Simulation summary

HSE06 (relaxed in HSE06) gives substitutional F at the O site in amorphous InGaZnO4 (at an O site originally bonded to Ga at 2.02 Å, In at 2.11 Å, In at 2.16 Å, In at 2.29 Å) (remark: a learned potential made the glass; not checked against measurements; one site in one model) a (−1/+1) CTL below the CBM of -1.40 eV. HISS predicts that self-trapped holes (a peroxide at charge +2) in amorphous In-Ga oxide (In:Ga = 2:1) (on atoms within a few Å of an O site at the top of the valence band, originally bonded to In at 2.06 Å, In at 2.10 Å, In at 2.28 Å) (remark: a learned potential made the glass; not checked against measurements, and a related check on crystals missed; a single hole may be bound too weakly; one site in one model) has a (+1/+2) CTL below the CBM of 1.57 eV, a (0/+1) CTL below the CBM of 2.00 eV, a (+1/+2) CTL above the VBM of 1.80 eV and a (0/+1) CTL above the VBM of 1.37 eV.